the reaction cyclo[CH(SiI2)CHCHCHCH]* → cyclo[CH(SiI)CHCHCHCH]* + I* on Si-terminated TiSi(210) (axes b < c < a)
functional: harmonic transition-state theory on rev-vdW-DF2
remark: this method missed its lab check on barriers
log10 k$_{f}$(200 °C) in s⁻¹: 12.3
log10 k$_{f}$(300 °C) in s⁻¹: 12.3
log10 k$_{f}$(400 °C) in s⁻¹: 12.3
log10 of the site-normalized backward rate constant in s⁻¹ at unit coverages, 300 °C: 11.8

H$_{2}$S adsorbed on the clean Cu$_{2}$O(111) surface, molecular adsorption, coverage 0.81 nm⁻²
functional: RPA@PBEsol//r²SCAN+rVV10
remark: distant slab atoms move, so it may depend on the cell's size; the surface is metastable, as it has a lower form
adsorption energy (negative if bound): -1.09 eV